Calculated properties

compound & system & method & remark & average length of the stretching bonds [Å] \\
\hline
α-cristobalite SiO2(101) with 4.9 single silanols per nm² & band of the O-H stretch of weakly hydrogen-bonded OH bonded to Si (the lower in wavenumber of 2 such; one mode per cell) at the reacting site before the step O-H* + Hf(MeCp)2Me(OMe) → O-Hf(MeCp)2Me* + MeOH, 1.6 nm² cell & PBEsol & - & 0.985 \\
amorphous InGaZnO4 with 6.9 OH per nm² & band of the O-H stretch of hydrogen-bonded OH bonded to Hf and In (one mode per cell) at the reacting site before the step O-HfCl3* + H2O → O-HfCl2(OH)* + HCl (earlier: HfCl4 binds at O-H and loses Cl as HCl), 1.2 nm² cell & PBEsol & one small patch, and a learned potential made the glass; other bonds also changed, which the equation doesn't show & 1.077 \\
amorphous HfO₂ with 6.7 OH/nm² & band of the O-H stretch of OH bonded to two Hf (the higher in wavenumber of 2 such; one mode per cell) at the reacting site after the step O-HfCl3* + H2O → O-HfCl2(OH)* + HCl (earlier: HfCl4 binds at O-H and loses Cl as HCl), in-plane cell area of 1.2 nm² & rev-vdW-DF2 & one small patch, and a learned potential made the glass; the product may have lower forms & 0.970 \\
Ir(111), with a quarter layer of O in fcc hollows (2×2) & band of the C-H stretch of CH2 bonded to two C (the highest in wavenumber of 3 such; 2 modes per cell) at the reacting site after the step Ru(EtCp)2 → C14H17Ru* + H* (Ru(EtCp)2 dissociates at a C-H bond of an ethyl's CH3), 1.0 nm² cell & rev-vdW-DF2 & the product may have lower forms & 1.108 \\